Q: What does r2SCAN give for Cd2MnS3 (P63mc) (remark: not the ground state)?
A: The electron effective mass is 0.16 electron masses.

Task: estimate the r2SCAN result for Ba2AuO4 (#139) (remark: doubtful).
Answer: phonon-limited resistivity at 300 K 60 μΩ cm

Task: estimate the r2SCAN result for ordered Sn0.6Ge0.4 (#44).
Answer: formation energy 0.1 eV per atom

Q: What does r2SCAN give for Ba6S5Te (#12) (remark: without LO-TO splitting)?
A: The highest zone-center phonon is 218 cm⁻¹.

Q: What does HSE06 give for ordered SrCaMgSb1.5As0.5 (#8)?
A: The volume is 31 Å³ per atom.

Task: estimate the r2SCAN result for ordered Mg0.25Zn0.75Te0.25Se0.75 (#6).
Answer: lowest optical phonon at the zone centre (negative if imaginary) 53.10 cm⁻¹

Task: estimate the HSE06 result for Rb3BAs2 (#15) (under 1.5 GPa).
Answer: theoretical band gap 2.2 eV

Q: What does PBEsol give for Ta2Nb2Pt (#8) (uniaxial strain ∥ [010]: +3.6%) (remark: without LO-TO splitting)?
A: The highest zone-center phonon is 239 cm⁻¹.